When a neutral Mg-site vacancy (V_Mg) in ordered Ba2.5Sr2.5Mg (space group C2/m) (simulation box of 36 atoms) is calculated with HSE12, the density of states within about 0.4 eV of the Fermi level is 1.073 states/eV per atom.
We ran r2SCAN-L on Cl replacing N (Cl_N) in ε-tantalum nitride (space group P-62m) (1-in-18 replacement) and found that its density of states within about 0.4 eV of the Fermi level is 0.222 states/eV per atom.
We ran GGA-PBEsol on Nb replacing Hf (Nb_Hf) in dihafnium sulfide (Hf2S) (space group P63/mmc) (1-in-16 replacement) and found that its density of states within about 0.4 eV of the Fermi level is 0.532 states/eV per atom.
When TiTaNi2Al4 (space group Pmm2) is calculated with HSE06, the density of states within about 0.4 eV of the Fermi level is 0.432 states/eV per atom.
When La replacing U (La_U) (12-fold site) in U2Cu2As3O (space group P4/nmm) (12.5% La substitution) is calculated with GGA-PBEsol, the density of states within about 0.4 eV of the Fermi level is 1.234 states/eV per atom, the spin polarisation near the Fermi level is 81.50 %, the net spin moment of the cell is 13.98 μB and the largest spin moment on one atom is 1.844 μB.
We ran r²SCAN on a neutral Co-on-Sc antisite (Co_Sc) in ScCoCuIn (space group F-43m) (simulation box of 32 atoms) and found that its density of states within about 0.4 eV of the Fermi level is 0.413 states/eV per atom, its spin polarisation near the Fermi level is -8.12 %, its net spin moment of the cell is 15.61 μB and its largest spin moment on one atom is 2.082 μB.
We ran r2SCAN+D4 on Sr2Al7Si (space group P-4m2) and found that its density of states within about 0.4 eV of the Fermi level is 0.266 states/eV per atom.
We ran r2SCAN+SOC on Ti replacing W (Ti_W) in ordered ZrW0.5Mo1.5 (space group R-3m) (1-in-4 replacement) and found that its density of states within about 0.4 eV of the Fermi level is 0.632 states/eV per atom.
We ran r²SCAN on a neutral vanadium-site vacancy (v_V) (site 2 of 3) in V3SnO8 (space group P2) (simulation box of 24 atoms) and found that its density of states within about 0.4 eV of the Fermi level is 0.063 states/eV per atom, its spin polarisation near the Fermi level is 72.44 %, its net spin moment of the cell is 1 μB and its largest spin moment on one atom is 0.806 μB.
When Mg4FePt5Pd4 (space group Cc) (far pair) is calculated with r²SCAN, the density of states within about 0.4 eV of the Fermi level is 0.510 states/eV per atom, the spin polarisation near the Fermi level is -23.67 %, the net spin moment of the cell is 8.038 μB, the largest spin moment on one atom is 3.475 μB and the interaction energy of the pair (negative for attraction) is 0.155 eV.
We ran LAK on TiPtAu (space group I4mm) and found that its density of states within about 0.4 eV of the Fermi level is 0.404 states/eV per atom.
When neutral N at an interstitial site (N_i) in TiIr2In (space group P4/mmm) (simulation box of 32 atoms) is calculated with GGA-PBEsol, the density of states within about 0.4 eV of the Fermi level is 0.427 states/eV per atom.